First-principles data

Cu(111) with subsurface interstitial F, least strongly bound atom of the F adlayer (5.9 nm⁻², 3 per cell), lowest-energy site at a depth of 2.15 to 4.3 Å, other adatoms remaining on the surface / rev-vdW-DF2 (remark: a host atom moved far off its site; metastable, as a structure with a displaced host atom lies lower) / Δr_max of the host atoms (due to all F in the cell) 1.35 Å / substrate distortion energy E_dist per cell from all fluorine atoms combined 2.34 eV